Calculated properties

reaction Ru(Me-amd)2(CO)2* → Ru(CH3NC(CH3)NCH2)(Me-amd)(CO)2* + H* on Ru(0001) precovered with 4.4 C2H5 per nm², 1.59 nm² cell, Me-amd: N,N'-dimethylacetamidinate by harmonic transition-state theory on rev-vdW-DF2 (remark: this method missed its lab check on clean surfaces' barriers; the layer rearranges into a higher form than its reference, and a lower one may exist; the search may have missed a lower arrangement of the layer; may be too fast, as any rise to the separated fragments isn't counted) → log10 of the forward rate constant in s⁻¹ (200 °C) 9.4, log10 of the forward rate constant in s⁻¹ (300 °C) 10.1, log10 of the forward rate constant in s⁻¹ (400 °C) 10.6, log10 of the reaction probability per collision from the gas (300 °C, if the layer doesn't block it) 0.0
Ni_1 on Ag(100) by r2SCAN+rVV10 → distance to the nearest Ag atom (at its lowest site) 2.53 Å, height above the clean surface's outermost atom (at its lowest site) 1.40 Å, Bader charge (at its lowest site) 0.11 e, magnitude of its Hirshfeld spin moment (at its lowest site) 1.02 μB
h-BN, N-on-B antisite defect ($\mathrm{N_{B}}$), net spin 0 μB at charge 0 and 1 μB at charge -1 by HSE06 (remark: a lower electronic state was found; the same atoms are lower as another defect; one vibration describes it poorly; from an extrapolated curve; such barriers missed their lab check, and real ones can be far lower) → Marcus capture barrier (electron capture at charge 0) 0.40 eV
BP (F-43m) with C on 6.25% of the P sites (2.7×10²¹ cm⁻³), periodic array of neutral dopants, at the undoped r2SCAN lattice, no spin-orbit coupling by r2SCAN (remark: the same calculation in HSE06 missed its lab check) → calculated change in the band gap (undoped host with as many holes in jellium) 0.039 eV, optical effective mass (undoped host with as many holes in jellium) 0.448 m_e, unscreened plasma energy (undoped host with as many holes in jellium) 2.87 eV
elementary step CH$_{3}$CCHCCH* + * → CH$_{2}$CCHCCH* + H* on NiAl(100) with Al termination by optB88-vdW//rev-vdW-DF2 (remark: not checked against measurements) → reaction energy (each species adsorbed separately) -0.03 eV
amorphous gallium-zinc oxide (2:1 Ga:Zn), O atom (bonded to 2 Ga and 2 Zn; to 2 Ga and 1 Zn without the defect; 3.00 Å from the defect) at interstitial H (charge -1; as H on metal; nearest metals Ga at 1.6 Å, Ga at 2.7 Å, Zn at 2.8 Å, Zn at 3.0 Å and Ga at 3.0 Å) by LAK on r2SCAN geometries (remark: such values missed their lab check; a learned potential made the glass; usually not the lowest form at this charge; includes a lasting rearrangement of the glass) → quadrupole coupling C_Q of ¹⁷O -1.92 MHz
gaseous SiH3(StBu), name: (tert-butanethiolato)silane by binary-encounter-Bethe (BEB) theory on G0W0 levels//ωB97X-D3(BJ) (remark: not checked against measurements) → total electron-impact ionization cross section at 10 eV 0.182 Å², total electron-impact ionization cross section at 12 eV 0.824 Å², total electron-impact ionization cross section at 15 eV 3.12 Å², total electron-impact ionization cross section at 20 eV 7.96 Å², total electron-impact ionization cross section at 30 eV 14.7 Å², total electron-impact ionization cross section at 50 eV 19.5 Å²
β-phase Si$_{3}$N$_{4}$ (0001) surface with areal densities of 6.0 NH$_{2}$/nm² and 6.0 NH/nm², band of the antisymmetric N-H stretch of weakly hydrogen-bonded NH2 bonded to Hf and Si (one mode per cell) at the reacting site after the step N-H* + HfCl4 → N-HfCl3* + HCl, 1.5 nm² cell by PBEsol (remark: not checked against measurements; the product may have lower forms) → infrared intensity (per cell, field normal to the surface) 13 km/mol
Bi$_{3}$SbTe$_{6}$ (R$\bar{3}$m), interstitial B atom ($\mathrm{B_{i}}$), an ordered alloy by r2SCAN+rVV10 with HSE06 band edges (remark: a lower state may be missing; a further charge may be stable; this method missed its lab check) → highest stable charge 3 e, lowest stable charge 0.00 e
t-phase HfO$_{2}$ (space group P42/nmc) with 12.5 cation% Ce, clamped to the polar phase's (001) plane at 0% biaxial strain, in its own lowest orientation, one quasi-random Hf28Ce4O64 cell by LDA (remark: the same calculation in r2SCAN+rVV10 missed its lab check; the tetragonal cell is distorted, and is tetragonal only on average) → energy relative to the polar Pca21 film 43.4 meV per formula unit
Ba-doped polar orthorhombic Hf$_{0.5}$Zr$_{0.5}$O$_{2}$ (Pca2₁) with Ba on 6.25% of cation sites and charge-compensating vacancies on 3.12% of O sites, clamped to the polar phase's (001) plane at 0% biaxial strain, in its own lowest orientation, one quasi-random Hf15Zr15Ba2O62 cell by PBEsol (remark: not checked against measurements) → energy relative to the polar Pca21 film 0.0 meV per formula unit
surface step Rh(CO)$_{2}$(ads) → Rh(CO)(ads) + CO(ads) on Al/Rh-terminated RhAl(110) with a preadsorbed Al(CH$_{3}$) coverage of 5.9 nm⁻², 1.01 nm² cell by harmonic transition-state theory on rev-vdW-DF2 (remark: this method missed its lab check on clean surfaces' barriers; the layer rearranges into a higher form than its reference, and a lower one may exist; the saddle has no imaginary mode on a rigid slab) → log10 of the backward rate constant in s⁻¹ (300 °C, per site at unit coverages) 2.6
initially bare Cu(111), then modified (added Cl: 9.1 per nm²), recoil ejection of CuCl from the surface, kick along the outward normal to the group CuCl as a whole with ligands that it shared with its neighbours, which has 9 Cu-Cu, 2 Cu-Cl and 2 Cl-Cu bonds to the surface and whose Cu lies 1.60 Å below the highest atom, 0.66 nm² cell at 0 K by r2SCAN molecular dynamics (remark: not checked against measurements) → outward kinetic energy left to the CuCl once it has escaped (estimated after a recoil of 5.297 eV) 0.19 eV, outward kinetic energy left to the CuCl once it has escaped (estimated after a recoil of 5.576 eV) 0.72 eV, outward kinetic energy left to the CuCl once it has escaped (estimated after a recoil of 6.179 eV) 1.50 eV
dangling bond of N3≡Ga• type near the GaN(0001)/HfO$_{2}$ interface, 0.7 Å into the GaN from interface 1, the Ga face, (0001), of GaN against HfO2, total charge 0, reaction: Ga-H + H′2 → Ga-H′ + HH′ by r2SCAN+rVV10 (remark: one path at one site in one model; not checked against measurements) → energy of the initial state relative to the neutral passivated site alone and H2 in the gas 0.35 eV, energy of the transition state relative to the neutral passivated site alone and H2 in the gas 1.87 eV, energy of the final state relative to the neutral passivated site alone and H2 in the gas 0.35 eV
alpha-Al2O3 (R-3c), Cl on O's site next to Si on Al's site, charge +1, spin 1/2, about C1 symmetry, nucleus: O with 1 Si at 1.72 Å and 3 Al at 1.89 to 2.15 Å, 1.72 Å from the atom with the most spin by DD-PBE0 on HSE06 geometries (remark: this charge is never the stable one) → isotropic ¹⁷O hyperfine coupling a -65.6 MHz, axial ¹⁷O hyperfine coupling b (A∥ = a + 2b) -7.02 MHz, net spin on the atom (in its Voronoi cell) 0.044 electrons
hydroxylated (0001) surface of hexagonal La$_{2}$O$_{3}$ with 10.0 OH groups per nm², F atom (bonded to 3 La of the surface) of reacted XeF2 (split into Xe (with no bond to the surface) and 2 × F (on La)), coverage 0.83 per nm² by r2SCAN ΔSCF on r2SCAN+rVV10 geometries (remark: not checked against measurements; one of several forms of this termination; the surface is metastable, as it has a lower form; other products may be lower; a little less sure, as it converged slowly) → core-level F 1s binding-energy shift (relative to F bonded to Xe in gaseous XeF2) -3.90 eV, final-state (screening) part of the F 1s shift (relative to F bonded to Xe in gaseous XeF2) -1.16 eV
O-deficient site (V_O) with added F close to the a-La$_{2}$O$_{3}$/a-SiO$_{2}$ interface, 1.8 Å into the amorphous La2O3 from interface 1 by HISS (remark: one site in one model; the defect moves or rebonds away from this site; a lower structure may be missing; includes a wider rearrangement of the stack; not checked against measurements) → passivation reaction energy (negative if exothermic) exchanging atoms with F2 molecules (Fermi level at mid-gap of amorphous La2O3) -4.45 eV, passivation reaction energy (negative if exothermic) from HF, releasing 1/2 H2 (Fermi level at mid-gap of amorphous La2O3) -1.41 eV
amorphous gallium-zinc oxide (5:1 Ga:Zn), Ga atom (bonded to 4 O at 1.80 to 1.90 Å) (the higher in coupling of 2 such), defect-free, quenched sample 3 by HSE06 on r2SCAN geometries (remark: such values missed their lab check; a learned potential made the glass) → quadrupole coupling C_Q of ⁷¹Ga 18.4 MHz
•As≡Ga3 dangling bond with the As replaced by O, near the interface of HfO$_{2}$ on GaAs(110), 1.1 Å into the GaAs from interface 2, the lower (110) face of GaAs against HfO2 by HSE06 (remark: one site in one model; shallow levels aren't counted; the defect moves or rebonds away from this site; includes a wider rearrangement of the stack) → stable charge with the Fermi level at the VBM of GaAs 0.00 e, stable charge with the Fermi level at the CBM of GaAs -2 e
alpha-BeO, beryllium-site silver by HSE06 → zero phonon line (electron capture at charge 0) 6.73 eV, relaxation energy (electron capture at charge 0) 1.15 eV, mean phonon energy (electron capture at charge 0) 99 meV, lower bound on the Huang Rhys factor (electron capture at charge 0) 11.6, classical barrier to nonradiative capture (electron capture at charge 0) 6.74 eV, emission peak if radiative (electron capture at charge 0) 5.58 eV
2H-AlN, Hf-H pair ($\mathrm{Hf_{Al}}$–$\mathrm{H_{i}}$), charge +1, spin 1/2, about Cs symmetry, nucleus: Al with 4 N at 1.88 to 1.90 Å, 3.63 Å from the atom with the most spin by DD-PBE0 on HSE06 geometries (remark: this charge is never the stable one) → net spin on the atom (in its Voronoi cell) 0.004 electrons
the gas-phase protolysis SiH2(CH3)2 + H2 → SiH3CH3 + CH4 by transition-state theory with Eckart tunneling on ωB97M-V//ωB97X-D3(BJ) (remark: this method missed its lab check on rates) → log10 of the reaction probability per collision (100 °C, high-pressure limit) -44.1, log10 of the reaction probability per collision (200 °C, high-pressure limit) -35.8, log10 of the reaction probability per collision (300 °C, high-pressure limit) -30.2, log10 of the reaction probability per collision (400 °C, high-pressure limit) -26.2
SiO$_{2}$/Si(001) under 1.5% biaxial tension, Si atom (bonded to 2 O at 1.62 to 1.66 Å and 2 Si at 2.37 to 2.42 Å; 3.8 Å from the defect's centre; 2.1 Å into the Si from the interface) at a Si vacancy (charge -1; spin moment 1 μB; 2.1 Å into the Si from the interface) in a stack by PBEsol ΔSCF on HSE06 geometries (remark: atoms' shifts narrowly missed their lab check; one small model of the interface; the mean of any spin-split line; atoms move off their sites; the frozen core made Si's shifts 12% too large in test molecules) → core-level Si 2p binding-energy shift (relative to the mean line inside the Si without the defect) 1.11 eV
α-In$_{2}$Se$_{3}$-type Ga$_{2}$Se$_{2}$Te monolayer ordered Se-Ga-Te-Ga-Se upward, in a form that is polar, but stacked as AbBaC, on its own relaxed lattice by r2SCAN (remark: not checked against measurements; rough, as the gap is nearly or fully closed; the gap closes away from the polar form, so it's sensitive to the k-mesh; the polar form is unstable) → energy relative to the polar form -2.27 meV per 5-atom cell